Calculated properties

Calculations on the cubic InAs(100)/chalcopyrite MgGeAs$_{2}$(001) heterojunction with r²SCAN+rVV10 with HSE06 band edges (remark: not checked against measurements) yield a valence band discontinuity ΔE$_{v}$ (positive if higher in InAs) of 0.21 eV. With r²SCAN+rVV10 with dielectric-dependent hybrid r²SCAN band edges, we obtain for I-42d MgSiAs2(001) on I-42d ZnSnP2(100), fit 3 (remark: not checked against measurements) a valence band discontinuity ΔE$_{v}$ (positive if higher in MgSiAs$_{2}$) of -0.09 eV and a conduction band discontinuity ΔE$_{c}$ (positive if higher in MgSiAs$_{2}$) of 0.10 eV. With r²SCAN+rVV10 with HSE06 band edges, we obtain for the tetragonal Cu$_{2}$ZnGeSe$_{4}$(001)/cubic C(100) heterojunction a valence band discontinuity ΔE$_{v}$ (positive if higher in Cu$_{2}$ZnGeSe$_{4}$) of 0.83 eV and a conduction band discontinuity ΔE$_{c}$ (positive if higher in Cu$_{2}$ZnGeSe$_{4}$) of -3.71 eV. Calculations on the monoclinic Te$_{2}$O$_{5}$(001)/monoclinic MgV$_{2}$O$_{6}$(001) heterojunction with r²SCAN+rVV10 with HSE06 band edges yield a valence band discontinuity ΔE$_{v}$ (positive if higher in Te$_{2}$O$_{5}$) of -0.01 eV and a conduction band discontinuity ΔE$_{c}$ (positive if higher in Te$_{2}$O$_{5}$) of -0.63 eV. With r²SCAN+rVV10 with HSE06 band edges, we obtain for the cubic ScN(100)/monoclinic Ga$_{2}$S$_{3}$(010) heterojunction a valence band discontinuity ΔE$_{v}$ (positive if higher in ScN) of 1.86 eV and a conduction band discontinuity ΔE$_{c}$ (positive if higher in ScN) of -0.20 eV. With r²SCAN+rVV10, we obtain for the cubic InAs(100)/chalcopyrite ZnSnSb$_{2}$(100) heterojunction, fit 3 (remark: not checked against measurements) a valence band discontinuity ΔE$_{v}$ (positive if higher in InAs) of -0.59 eV and a conduction band discontinuity ΔE$_{c}$ (positive if higher in InAs) of -0.62 eV. Calculations on the cubic MgS(100)/rhombohedral Ge$_{4}$As$_{2}$Te$_{7}$(0001) heterojunction with r²SCAN+rVV10 with HSE06 band edges yield a valence band discontinuity ΔE$_{v}$ (positive if higher in MgS) of -1.43 eV and a conduction band discontinuity ΔE$_{c}$ (positive if higher in MgS) of 2.29 eV. With r²SCAN+rVV10 with HSE06 band edges, we obtain for the tetragonal BaTe$_{3}$(001)/tetragonal Bi$_{2}$OS$_{2}$(001) heterojunction a valence band discontinuity ΔE$_{v}$ (positive if higher in BaTe$_{3}$) of -0.86 eV and a conduction band discontinuity ΔE$_{c}$ (positive if higher in BaTe$_{3}$) of -0.15 eV. Calculations on the tetragonal CdSnP$_{2}$(101)/tetragonal AgAlSe$_{2}$(101) heterojunction with HSE06 hybrid DFT (remark: this method missed its lab check) yield a valence band discontinuity ΔE$_{v}$ (positive if higher in CdSnP$_{2}$) of 0.37 eV and a conduction band discontinuity ΔE$_{c}$ (positive if higher in CdSnP$_{2}$) of -0.73 eV. Calculations on the tetragonal CdSnAs$_{2}$(100)/tetragonal Ga$_{2}$Te$_{5}$(121) heterojunction with r²SCAN+rVV10 with HSE06 band edges (remark: this method missed its lab check) yield a valence band discontinuity ΔE$_{v}$ (positive if higher in CdSnAs$_{2}$) of 0.44 eV. With r²SCAN+rVV10 with HSE06 band edges, we obtain for the trigonal Ge$_{2}$Sb$_{2}$Te$_{5}$(0001)/rhombohedral GeSb$_{2}$Te$_{4}$(0001) heterojunction (remark: this method missed its lab check) a valence band discontinuity ΔE$_{v}$ (positive if higher in Ge$_{2}$Sb$_{2}$Te$_{5}$) of -0.09 eV and a conduction band discontinuity ΔE$_{c}$ (positive if higher in Ge$_{2}$Sb$_{2}$Te$_{5}$) of 0.09 eV. Calculations on the cubic Ge(110)/cubic Ca$_{3}$BiN(110) heterojunction with r²SCAN+rVV10 with HSE06 band edges (remark: this method missed its lab check) yield a valence band discontinuity ΔE$_{v}$ (positive if higher in Ge) of 0.07 eV.